Q: What does r2SCAN give for ScInAl2N4 (space group C2/m) (-0.8% biaxial strain in the (100) plane)?
A: The average volume per atom is 10.0 Å^3/atom.

Task: estimate the HSEsol result for TiMo2Al9 (space group Fmmm).
Answer: average volume per atom 14.8 Å^3/atom